DFT results

[r²SCAN+rVV10] Sb4As2Se3 [C2/m]: bulk modulus = 33 GPa
[r²SCAN+rVV10] BiSb3Te3 [R-3m]: bulk modulus = 34 GPa
[r²SCAN] Ti3Hg2B4 [Immm]: bulk modulus = 125 GPa
[r²SCAN+rVV10] anti-Ruddlesden-Popper Ca4P2O: bulk modulus = 68 GPa
[r²SCAN] Nb3VWReB4 [Pm]: bulk modulus = 294 GPa
[r²SCAN] RbTi5O8 [Pm]: bulk modulus = 109 GPa
[r²SCAN] K3Cu2Au11 [Immm]: bulk modulus = 79 GPa
[r²SCAN] NaTaO2 [P6_3/mmc]: bulk modulus = 172 GPa
[r²SCAN+rVV10] Na3AuGe5 [P-62m]: bulk modulus = 53 GPa
[r²SCAN] Sr12Ag4Te15 [C2/m]: bulk modulus = 32 GPa
[r²SCAN] Lu4Rh7Ge6 [Im-3m]: bulk modulus = 156 GPa
[r²SCAN] Rh3Sn2Bi [P6/mmm]: bulk modulus = 142 GPa